First-principles data

crystal; space group; experiment; functional; remark; computed band gap [eV]
Pd2O2F3; C2/c; -; DFT-HSE06; -; 0.00
rhombohedral O7 Pa2 Pu1; R-3m; -; DFT-HSE06; -; 2.91
Zn3AsP; P21/m; -; DFT-HSE06; -; 0.39
C4H2OS4; P21/c; -; DFT-HSE06; -; 3.34
monoclinic As2 Sc6 Si1 Te3; C2/m; -; DFT-r2SCAN; -; 0.00
triclinic As1 Ca1 P2; P-1; -; DFT-HSE06; -; 0.36
orthorhombic Am1 Cs1 I3; Cmcm; -; DFT-HSE06; -; 2.07
Sr5MnS6; C2/m; -; DFT-HSE06; -; 3.34
rhombohedral trizirconium tetranitride; R-3m; "Zr3N4 (cubic Th3P4 type, I-43d): band gap 1.6 eV (direct; spectroscopy combined with theory, soft X-ray spectroscopy)"; DFT-HSE06; -; 1.92
LaMn3Rh4O12; Im-3; -; DFT-HSE06; -; 2.35
Ba3SbO6; P21/c; -; DFT-HSE06; -; 0.29
Na3AlS3; P21/c; -; DFT-HSE06; -; 4.23
triclinic C₁₂H₁₁NO₂; P-1; -; DFT-HSE06; -; 3.28
orthorhombic Mg2 Rh3 Ti1; Cmmm; -; DFT-r2SCAN; -; 0.00
LiIn2S3I; Cm; -; DFT-HSE06; -; 2.28
tetragonal Li1 Lu1 O1 Se1; P4/nmm; -; DFT-HSE06; -; 3.37
cubic selenium(II) iodide; Fd-3m; -; DFT-HSE06; -; 0.47
trigonal Ir2 Mg1 O9 Sr3; P-3m1; -; DFT-HSE06; -; 0.00
monoclinic Ag1 Mn1 Se2; Pm; -; DFT-r2SCAN; -; 0.26
triclinic Ho1 P1 S3 Se1; P-1; -; DFT-HSE06; 4f levels left out; 2.42
monoclinic CsDy(C₂O₄)(SO₄)·H₂O; P2₁/c; -; DFT-HSE06; 4f levels left out; 5.26
tetragonal Au1 Si2 Ti2; P4/mbm; -; DFT-r2SCAN; -; 0.00
rhombohedral B2 Mg1 O6 Pt1; R-3; -; DFT-HSE06; -; 4.12
CsRbZn2As2; P-3m1; -; DFT-HSE06; -; 1.11